{"compound": "In3P2As", "space_group": "No. 119", "method": "PBEsol", "volume per atom [A^3/atom]": 26.3}
{"compound": "Fe4Co", "space_group": "No. 87", "system": "neutral oxygen in an interstitial position, 25-atom cell", "method": "revPBE", "density of states within about 0.4 eV of the Fermi energy [states/eV per atom]": 0.662, "degree of spin polarisation around EF [%]": -19.02, "total spin moment ms of the cell [Bohr magnetons]": 59.95, "highest spin magnetic moment among all atomic sites [Bohr magnetons]": 2.651}
{"compound": "PtAu", "space_group": "No. 187", "system": "copper incorporated on the gold sublattice, 1 in 18", "method": "PBEsol", "energy of substitution [eV]": -0.41}
{"compound": "HfTiSi2(010)", "space_group": "No. 11", "system": "5.6 Å film", "method": "WC", "calculated band gap [eV]": 0.00}